Computed values

At the HSE12s level, a neutral In-on-Ca antisite in Ca2Au3InAl4 (P-4m2) (30-atom cell) shows a density of states within about 0.4 eV of the Fermi level of 0.353 states/eV per atom.

According to DFT (PBEsol), neutral B_Fe in Al2 B2 Fe1 (P4/mbm) (40 atoms per supercell) (remark: doubtful) has a net spin moment of the cell of 1.824 μB.